According to PBEsol+DMFT, Te substituting for Bi in Cu2BiO4 (C2/c) (1 in 4) has a largest lasting moment of a d shell in the paramagnet of 0.690 μB and a largest instantaneous moment of a d shell of 0.918 μB. According to PBEsol+DMFT, Ni5Al2In (Cmmm) has a largest lasting moment of a d shell in the paramagnet of 0.069 μB, a largest instantaneous moment of a d shell of 0.992 μB and a mass enhancement of the quasiparticles of 1.332. According to PBEsol+DMFT, Hg at the Ga position in L12 GaFe<sub>3</sub> (1 out of 8) has a largest lasting moment of a d shell in the paramagnet of 1.836 μB and a largest instantaneous moment of a d shell of 2.355 μB. According to PBEsol+DMFT, Si at the Ge position in tetragonal spinel GeCu<sub>2</sub>O<sub>4</sub> (1 out of 4) has a largest lasting moment of a d shell in the paramagnet of 0.856 μB and a largest instantaneous moment of a d shell of 0.939 μB. According to PBEsol+DMFT, a (110) slab of ZnNi<sub>4</sub> (approx. thickness: 12 Å, orientation: {210} (parent cubic basis), substitution: Co for outermost Ni) has a largest lasting moment of a d shell in the paramagnet of 1.709 μB and a largest instantaneous moment of a d shell of 1.873 μB. According to PBEsol+DMFT, NiZrHf<sub>2</sub>(110) (P4/mmm) (4.5 Å thick film) has a largest lasting moment of a d shell in the paramagnet of 0.049 μB, a largest instantaneous moment of a d shell of 1.059 μB and a mass enhancement of the quasiparticles of 1.043. According to PBEsol+DMFT, the (100) surface of HfFeGe (I4/mmm) (3.7 Å film) has a largest lasting moment of a d shell in the paramagnet of 1.106 μB, a largest instantaneous moment of a d shell of 2.025 μB and a mass enhancement of the quasiparticles of 1.932. According to PBEsol+DMFT, In<sub>2</sub>MnZr<sub>6</sub> (P-62m) has a largest lasting moment of a d shell in the paramagnet of 0.221 μB, a largest instantaneous moment of a d shell of 1.991 μB and a mass enhancement of the quasiparticles of 1.031. At the PBEsol+DMFT level, Pt<sub>3</sub>V (P6<sub>3</sub>/mmc) shows a largest lasting moment of a d shell in the paramagnet of 0.654 μB and a largest instantaneous moment of a d shell of 1.972 μB. According to PBEsol+DMFT, TiGeTe<sub>6</sub> (C2/m) has a largest lasting moment of a d shell in the paramagnet of 0.065 μB and a largest instantaneous moment of a d shell of 1.580 μB. At the PBEsol+DMFT level, Mn4Fe4Co (I4/mmm) shows a largest lasting moment of a d shell in the paramagnet of 1.631 μB and a largest instantaneous moment of a d shell of 2.520 μB. According to PBEsol+DMFT, RuRhAl4 (Cmmm) has a largest lasting moment of a d shell in the paramagnet of 0.228 μB, a largest instantaneous moment of a d shell of 1.403 μB and a mass enhancement of the quasiparticles of 1.245.